According to LDA, the (100) surface of RbNa2Bi in Pmmn (10.9 Å film) (remark: doubtful: it includes the strain energy of another functional's geometry) has a specific surface energy of 0.34 J/m2.